(210) twin boundary in monoclinic ZrO2 by DFT (r2SCAN) (remark: not checked against measurements) -> grain boundary energy 1.668 J m⁻², grain-boundary free volume per unit area 0.16 Å
Σ83 (735)[11-2] symmetric tilt grain boundary in CsCl-type RhAl by DFT (r2SCAN) (remark: not checked against measurements) -> grain boundary energy 1.594 J m⁻², interface excess volume per area 0.41 Å